Calculated properties

Calculations on ordered Cd0.5Zn0.5O in #156 (-2.4% equibiaxial strain in (0001)) with PET-OMAD-S (machine-learned potential) (remark: without LO-TO splitting) yield a top optical phonon of 554 cm⁻¹. Calculations on I2 O6 Zn1 in #4 (+0.75% equibiaxial strain in (001)) with PET-MAD-S 1.6 (machine-learned potential) yield a volume of 14.7 Å³ per atom. With PBE, we obtain for Ba2SrPBi in P4/mmm a volume of 39.3 Å³ per atom. With RPBE+SOC, we obtain for Al1 Pt3 in #221 a density of states within about 0.2 eV of the Fermi level of 0.656 states/eV per atom and a mean Fermi velocity of 3.466 10⁵ m/s. Calculations on a sheet of ZrTiP2Cl2 with r2SCAN yield a calculated smallest direct gap of 1.942 eV. With PBE, we obtain for Ca2 Co3 Sb4 in #139 a volume of 21.4 Å³ per atom. With WC, we obtain for Al1 Fe2 Mn1 in #166 a largest spin moment on one atom of 2.001 μB. With LDA, we obtain for ZrMoS4 in P-6m2 (-0.8% biaxial strain in the (0001) plane) (remark: doubtful) a density of states within about 0.2 eV of the Fermi level of 0.180 states/eV per atom.